compound; symmetry; theory; result
Hf6N5; C2/m; r2SCAN; "free-carrier plasma frequency 3.99 eV; √⟨v_F²⟩ 4.81 ×10⁵ m/s; product of resistivity and mean free path 15.9 ×10⁻¹⁶ Ω m²; minimum unscreened plasma frequency 3.46 eV; Drude plasma energy (maximum over directions) 4.27 eV; ρλ product along the best axis 14.3 ×10⁻¹⁶ Ω m²"
Tl5PaS6; C2/m; r2SCAN+rVV10; "free-carrier plasma frequency 1.83 eV; √⟨v_F²⟩ 2.39 ×10⁵ m/s; product of resistivity and mean free path 38.1 ×10⁻¹⁶ Ω m²; minimum unscreened plasma frequency 1.32 eV; Drude plasma energy (maximum over directions) 2.30 eV; ρλ product along the best axis 26.4 ×10⁻¹⁶ Ω m²"
1T-niobium disulfide; P-3m1; r2SCAN+rVV10; "free-carrier plasma frequency 4.49 eV; √⟨v_F²⟩ 4.77 ×10⁵ m/s; product of resistivity and mean free path 12.6 ×10⁻¹⁶ Ω m²; minimum unscreened plasma frequency 2.03 eV; Drude plasma energy (maximum over directions) 5.31 eV; ρλ product along the best axis 9.13 ×10⁻¹⁶ Ω m²"
Ca2La2RhPt2; C2/m; r2SCAN; "free-carrier plasma frequency 3.15 eV; √⟨v_F²⟩ 4.17 ×10⁵ m/s; product of resistivity and mean free path 22.3 ×10⁻¹⁶ Ω m²; minimum unscreened plasma frequency 2.96 eV; Drude plasma energy (maximum over directions) 3.47 eV; ρλ product along the best axis 18.5 ×10⁻¹⁶ Ω m²"
Ni2Fe3Sn(PO4)6; R3; r2SCAN+U; "free-carrier plasma frequency 0.78 eV; √⟨v_F²⟩ 0.99 ×10⁵ m/s; product of resistivity and mean free path 85.3 ×10⁻¹⁶ Ω m²; minimum unscreened plasma frequency 0.51 eV; Drude plasma energy (maximum over directions) 0.89 eV; ρλ product along the best axis 69.9 ×10⁻¹⁶ Ω m²"
CoIrGa2; Fm-3m; r2SCAN; "free-carrier plasma frequency 4.83 eV; √⟨v_F²⟩ 6.77 ×10⁵ m/s; product of resistivity and mean free path 14.9 ×10⁻¹⁶ Ω m²"
Ti4AuC2; Cmcm; r2SCAN; "free-carrier plasma frequency 3.05 eV; √⟨v_F²⟩ 3.07 ×10⁵ m/s; product of resistivity and mean free path 17.9 ×10⁻¹⁶ Ω m²; minimum unscreened plasma frequency 1.94 eV; Drude plasma energy (maximum over directions) 4.22 eV; ρλ product along the best axis 9.88 ×10⁻¹⁶ Ω m²"
MgPd5Pt2; Pbam; r2SCAN; "free-carrier plasma frequency 4.16 eV; √⟨v_F²⟩ 2.82 ×10⁵ m/s; product of resistivity and mean free path 10.1 ×10⁻¹⁶ Ω m²; minimum unscreened plasma frequency 3.75 eV; Drude plasma energy (maximum over directions) 4.70 eV; ρλ product along the best axis 8.68 ×10⁻¹⁶ Ω m²"
Sr2NiPt3Ga4; P-4m2; r2SCAN; "free-carrier plasma frequency 4.42 eV; √⟨v_F²⟩ 5.34 ×10⁵ m/s; product of resistivity and mean free path 14.2 ×10⁻¹⁶ Ω m²; minimum unscreened plasma frequency 3.14 eV; Drude plasma energy (maximum over directions) 4.93 eV; ρλ product along the best axis 11.0 ×10⁻¹⁶ Ω m²"
Ni4ZnGa; C2/m; r2SCAN; "free-carrier plasma frequency 5.22 eV; √⟨v_F²⟩ 4.32 ×10⁵ m/s; product of resistivity and mean free path 8.13 ×10⁻¹⁶ Ω m²; minimum unscreened plasma frequency 4.90 eV; Drude plasma energy (maximum over directions) 5.39 eV; ρλ product along the best axis 7.23 ×10⁻¹⁶ Ω m²"
ZrFe; Cmcm; r2SCAN; "free-carrier plasma frequency 3.30 eV; √⟨v_F²⟩ 2.83 ×10⁵ m/s; product of resistivity and mean free path 14.0 ×10⁻¹⁶ Ω m²; minimum unscreened plasma frequency 2.01 eV; Drude plasma energy (maximum over directions) 4.43 eV; ρλ product along the best axis 8.23 ×10⁻¹⁶ Ω m²"
CaRh4Si2; P4_2/mnm; r2SCAN; "free-carrier plasma frequency 3.51 eV; √⟨v_F²⟩ 2.98 ×10⁵ m/s; product of resistivity and mean free path 13.6 ×10⁻¹⁶ Ω m²; minimum unscreened plasma frequency 2.60 eV; Drude plasma energy (maximum over directions) 4.84 eV; ρλ product along the best axis 7.65 ×10⁻¹⁶ Ω m²"
Hf3VC2As2; P3m1; r2SCAN; "free-carrier plasma frequency 2.48 eV; √⟨v_F²⟩ 3.04 ×10⁵ m/s; product of resistivity and mean free path 26.8 ×10⁻¹⁶ Ω m²; minimum unscreened plasma frequency 1.60 eV; Drude plasma energy (maximum over directions) 2.82 eV; ρλ product along the best axis 21.5 ×10⁻¹⁶ Ω m²"
Nd5Sb3; P63/mcm; r2SCAN+rVV10; "free-carrier plasma frequency 2.78 eV; √⟨v_F²⟩ 3.27 ×10⁵ m/s; product of resistivity and mean free path 22.4 ×10⁻¹⁶ Ω m²; minimum unscreened plasma frequency 2.12 eV; Drude plasma energy (maximum over directions) 3.77 eV; ρλ product along the best axis 12.9 ×10⁻¹⁶ Ω m²"
ErPtAs; P6_3/mmc; r2SCAN; "free-carrier plasma frequency 3.18 eV; √⟨v_F²⟩ 6.04 ×10⁵ m/s; product of resistivity and mean free path 30.8 ×10⁻¹⁶ Ω m²; minimum unscreened plasma frequency 2.72 eV; Drude plasma energy (maximum over directions) 3.94 eV; ρλ product along the best axis 18.5 ×10⁻¹⁶ Ω m²"
Fe15GaGe4; P4/mmm; r2SCAN; "free-carrier plasma frequency 4.21 eV; √⟨v_F²⟩ 4.69 ×10⁵ m/s; product of resistivity and mean free path 14.5 ×10⁻¹⁶ Ω m²; minimum unscreened plasma frequency 3.86 eV; Drude plasma energy (maximum over directions) 4.37 eV; ρλ product along the best axis 13.5 ×10⁻¹⁶ Ω m²"
La2MgGe6; C2/m; r2SCAN; "free-carrier plasma frequency 2.08 eV; √⟨v_F²⟩ 4.55 ×10⁵ m/s; product of resistivity and mean free path 56.6 ×10⁻¹⁶ Ω m²; minimum unscreened plasma frequency 1.68 eV; Drude plasma energy (maximum over directions) 2.54 eV; ρλ product along the best axis 40.9 ×10⁻¹⁶ Ω m²"
Ca3Y4Te8; C2/m; r2SCAN+rVV10; "free-carrier plasma frequency 3.11 eV; √⟨v_F²⟩ 6.74 ×10⁵ m/s; product of resistivity and mean free path 34.4 ×10⁻¹⁶ Ω m²; minimum unscreened plasma frequency 2.91 eV; Drude plasma energy (maximum over directions) 3.24 eV; ρλ product along the best axis 32.5 ×10⁻¹⁶ Ω m²"
La4NiSn8; Pmm2; r2SCAN; "free-carrier plasma frequency 3.26 eV; √⟨v_F²⟩ 5.78 ×10⁵ m/s; product of resistivity and mean free path 28.7 ×10⁻¹⁶ Ω m²; minimum unscreened plasma frequency 1.25 eV; Drude plasma energy (maximum over directions) 4.15 eV; ρλ product along the best axis 17.8 ×10⁻¹⁶ Ω m²"
Zr6CO2; P-31m; r2SCAN; "free-carrier plasma frequency 2.75 eV; √⟨v_F²⟩ 2.31 ×10⁵ m/s; product of resistivity and mean free path 16.8 ×10⁻¹⁶ Ω m²; minimum unscreened plasma frequency 2.74 eV; Drude plasma energy (maximum over directions) 2.75 eV; ρλ product along the best axis 15.9 ×10⁻¹⁶ Ω m²"
Sb (antimony); Pmma; r2SCAN+rVV10; "free-carrier plasma frequency 6.49 eV; √⟨v_F²⟩ 12.0 ×10⁵ m/s; product of resistivity and mean free path 15.5 ×10⁻¹⁶ Ω m²; minimum unscreened plasma frequency 3.58 eV; Drude plasma energy (maximum over directions) 9.70 eV; ρλ product along the best axis 7.84 ×10⁻¹⁶ Ω m²"
Y2AgZn2; C2/m; r2SCAN; "free-carrier plasma frequency 2.79 eV; √⟨v_F²⟩ 3.32 ×10⁵ m/s; product of resistivity and mean free path 22.8 ×10⁻¹⁶ Ω m²; minimum unscreened plasma frequency 2.26 eV; Drude plasma energy (maximum over directions) 3.18 eV; ρλ product along the best axis 18.0 ×10⁻¹⁶ Ω m²"
Mg4Au2In5; P2/m; r2SCAN; "free-carrier plasma frequency 6.35 eV; √⟨v_F²⟩ 10.2 ×10⁵ m/s; product of resistivity and mean free path 13.1 ×10⁻¹⁶ Ω m²; minimum unscreened plasma frequency 5.76 eV; Drude plasma energy (maximum over directions) 7.19 eV; ρλ product along the best axis 11.0 ×10⁻¹⁶ Ω m²"
PrCuSb2; P4/nmm; r2SCAN; "free-carrier plasma frequency 4.85 eV; √⟨v_F²⟩ 8.38 ×10⁵ m/s; product of resistivity and mean free path 20.8 ×10⁻¹⁶ Ω m²; minimum unscreened plasma frequency 1.75 eV; Drude plasma energy (maximum over directions) 5.81 eV; ρλ product along the best axis 15.0 ×10⁻¹⁶ Ω m²"